DFT results

MACE-MPA-0 (machine-learned potential) predicts that Rb2Ge2Se5 (P2_1/c) has a bulk modulus of 9 GPa.